1. TeS2 (space group P63/mmc): PET-OMat-S (machine-learned potential) (remark: doubtful: it includes the strain energy of another functional's geometry) ΔE relative to P212121 144.8 meV/atom